Calculations on NaCl-type thorium monoantimonide with phonons alone in PBEsol, at 300 K yield an electron MFP at 300 K of 7.6 nm.
Calculations on B2TcTi2 (P4/mbm, #127) with phonons alone in PBEsol, at 300 K yield an electron MFP at 300 K of 22.0 nm.
With phonons alone in PBEsol, at 300 K, we obtain for As4CaTh3 (Pm-3m, #221) an electron MFP at 300 K of 12.2 nm.
With phonons alone in PBEsol, at 300 K, we obtain for P2SeY3 (Immm, #71) an electron MFP at 300 K of 14.0 nm.
With phonons alone in PBEsol, at 300 K, we obtain for Ca2GaSi3 (R3m, #160) an electron MFP at 300 K of 7.3 nm.
Calculations on thorium monotelluride (P6_3/mmc, #194) with phonons alone in PBEsol, at 300 K yield an electron MFP at 300 K of 10.4 nm.
With phonons alone in PBEsol, at 300 K, we obtain for AuZn5 (P-62m, #189) an electron MFP at 300 K of 22.5 nm.
Calculations on ILa2Ni2 (P2_1/m, #11) with phonons alone in PBEsol, at 300 K yield an electron MFP at 300 K of 2.7 nm.